Compound & System & Method & AlO displacement along the outward normal at t = 7.67 fs [Å] & AlO displacement along the outward normal at t = 15.41 fs [Å] & AlO displacement along the outward normal at t = 23.23 fs [Å] & AlO displacement along the outward normal at t = 32.59 fs [Å] & AlO displacement along the outward normal at t = 42.27 fs [Å] & AlO displacement along the outward normal at t = 53.71 fs [Å] \\
\hline
(111)-oriented aluminum with 1.2 × 10¹⁴ oxygen atoms/cm² added to its bare surface & recoil ejection of AlO from the surface, 11.1 eV outward recoil normal to the surface applied to all of AlO including shared ligands, one trajectory, 9 Al-Al and 2 O-Al bonds to the surface, Al 0.76 Å below the highest atom, A = 0.83 nm², T = 0 K & r²SCAN molecular dynamics & 0.530 & 1.04 & 1.51 & 2.02 & 2.51 & 3.03 \\